Calculations on Cd2Hg5Te7 in R3m, rhombohedral with Stillinger-Weber (force field) yield an average volume per atom of 33.8 A^3/atom.

Calculations on In2PAs in I-42d, tetragonal (uniaxial [001] strain of +0.5%) with PBEsol yield an average volume per atom of 26.8 A^3/atom.